DFT results

With r2SCAN meta-GGA, we obtain for the silver plutonium titanium sulfide AgPuTiS4 (Imma) a field gradient Vzz (Ag) of 3.42 ×10²¹ V/m², a field gradient's asymmetry (Ag) of 0.93, a field gradient Vzz (Ti) of 1.89 ×10²¹ V/m², a field gradient's asymmetry (Ti) of 0.58, a quadrupole coupling size (Ti) of 11.3 MHz and a highest NQR line (Ti) of 2.33 MHz. Calculations on the thallium mercury uranium fluoride TlHg2UF6 (Fm-3m) with r²SCAN+U yield a field gradient Vzz (Tl) of 0.00 ×10²¹ V/m², a field gradient Vzz (Hg) of 0.00 ×10²¹ V/m², a field gradient Vzz (U) of 0.00 ×10²¹ V/m², a field gradient Vzz (F) of 4.75 ×10²¹ V/m² and a field gradient's asymmetry (F) of 0.00.